Calculations on holes in BiMgBaF [No. 129] with HSE06+SOC yield a (PF/τ)_max (300 K, abs(S) ≥ 100 μV/K) of 5.3 ×10¹⁰ W/(m K² s), a (PF/τ)_max (600 K, abs(S) ≥ 100 μV/K) of 10 ×10¹⁰ W/(m K² s) and a (PF/τ)_max (900 K, abs(S) ≥ 100 μV/K) of 28 ×10¹⁰ W/(m K² s).
With r2SCAN meta-GGA, we obtain for body-centered cubic tungsten (at 600 kelvin) (remark: metallic, and in good metals electrons carry most of the heat; by r2SCAN, their part is 140 W/(m K) at 300 K; the lattice part leaves out scattering by electrons, so may be too high) a phonon thermal conductivity (κph) of 88 W m-1 K-1, a lattice contribution to thermal conductivity in the isotopically pure limit of 100 W m-1 K-1, a lattice thermal conductivity κL for 100 nm grains of 45 W m-1 K-1, a lattice contribution to the thermal diffusivity of 34 mm²/s, an isochoric volumetric heat capacity of 2.57 MJ/(m³ K) and a heat-capacity-weighted anharmonic phonon linewidth as a percentage of frequency of 0.17.
With r2SCAN meta-GGA, we obtain for Be2BaN2 [No. 140] an E_hull of 0.0 meV/atom, a crystal binding energy relative to isolated atoms of 4.99 eV/atom and a density ρ of 4.53 g cm⁻³.
Calculations on holes in TaBi3O7 [No. 2] with HSE06+SOC yield a thermopower S with 1e+18 carriers/cm³ at 300 K of 597 μV K⁻¹, a thermopower S with 1e+19 carriers/cm³ at 300 K of 402 μV K⁻¹, a thermopower S with 1e+20 carriers/cm³ at 300 K of 223 μV K⁻¹ and a thermopower S with 1e+21 carriers/cm³ at 300 K of 72 μV K⁻¹.
With r2SCAN meta-GGA, we obtain for SnEu [No. 63] an rms vibrational amplitude of Eu in the a direction at 298 K of 0.105 angstrom, an rms displacement u_rms of Eu along [010] at T = 298 K of 0.107 angstrom, a root-mean-square displacement of europium along the c axis at 298 K of 0.112 angstrom, an rms vibrational amplitude of Sn in the a direction at 298 K of 0.110 angstrom, an rms displacement u_rms of Sn along [010] at T = 298 K of 0.106 angstrom and a root-mean-square displacement of tin along the c axis at 298 K of 0.098 angstrom.
Calculations on wurtzite cadmium sulphide with r2SCAN+rVV10 and r2SCAN yield a strongest IR peak position of 238 cm^-1, an IR intensity of the most intense mode of 355 km/mol, an IR intensity summed over all modes of 545 km/mol and a largest ωLO among the polar modes of 300 cm^-1. As measured, it has a zone-centre LO phonon of 306 cm⁻¹ (wurtzite).
With r2SCAN meta-GGA, we obtain for WCuO3F2 [No. 11] (at 600 kelvin) a lattice thermal conductivity κL of an individual 100 nm crystallite along the a axis of 2.5 W m-1 K-1, an intragrain lattice thermal conductivity along b for a grain size of 100 nm of 1.5 W m-1 K-1 and a κL ∥ c (within one 100 nm grain) of 2.3 W m-1 K-1.
Calculations on holes in Y2O2(CN2) [P63/mmc] with r2SCAN+SOC yield a thermopower S with 1e+18 carriers/cm³ at 300 K of 732 μV K⁻¹, a thermopower S with 1e+19 carriers/cm³ at 300 K of 534 μV K⁻¹, a thermopower S with 1e+20 carriers/cm³ at 300 K of 336 μV K⁻¹ and a thermopower S with 1e+21 carriers/cm³ at 300 K of 144 μV K⁻¹.